Calculated properties

a free-standing (110) film of 8 cation layers cut from tetragonal (P42/nmc) HfO2 (indexed on a 3.6 × 3.6 × 5.2 Å cell, with 2 H2O taken up on each face per 26 Å² cell) was studied in HSE06 on r2SCAN+rVV10 geometries (remark: not checked against measurements; it may have no barrier to the lower form; sensitive to the arrangement of H; only metastable; the k-mesh can miss a band edge), where its electron affinity (from the bulk band edge, mean of both faces) equals 0.41 eV.

a vacuum-separated ZrO2 (011) slab containing 8 cation layers and constructed from the monoclinic structure (space group P21/c) (H2O uptake: 3 per 38 Å² per face) was studied in one-shot HSE06 on r2SCAN+rVV10 orbitals and geometries (remark: not checked against measurements; sensitive to the arrangement of H; the k-mesh can miss a band edge), where its electron affinity (from the bulk band edge, mean of both faces) equals 1.40 eV.